We ran hybrid DFT (HSE06) on CsHgAlCl6 (space group P312) and found that its calculated band gap Eg is 4.2 eV.